- hexagonal Ir3Nb(0001) [P63/mmc, #194], 8.9 Å thick layer: HSEsol work function φ 5.59 eV
- RhSn [P63/mmc], (11-20) surface, 7.8 Å film: r2SCAN+SOC (remark: doubtful: it includes the strain energy of another functional's geometry) surface energy per unit area 1.43 J/m2
- hexagonal Al3CoSn2Y3 [P-62m, #189]: DFT-LDA (remark: doubtful: it includes the strain energy of another functional's geometry) E_f -0.67 eV per atom
- monoclinic I6Mn2Pb [C2/m, #12], two-dimensional crystal, 2 ML: r2SCAN+rVV10 ionization energy 6.08 eV
- Li4BaAs2 [R-3m], (11-20) surface, 11.1 Å film: HSE06 hybrid DFT ionization energy 3.96 eV
- chalcopyrite BCuS2, Ni-on-B substitution, 1 out of 10: r2SCAN meta-GGA total magnetization of the cell 2.98 Bohr magnetons, largest single-site spin moment (m_max) 1.263 Bohr magnetons
- cubic S2Sn [Fd-3m, #227]: DFT (PBEsol) V/N 23.1 A^3/atom
- rhombohedral CoIrLa6Pt2 [R3, #146], Ca-on-La substitution (site 2 of 2), 1 out of 24: r2SCAN meta-GGA N(E) within ~0.4 eV of EF 0.739 states/eV per atom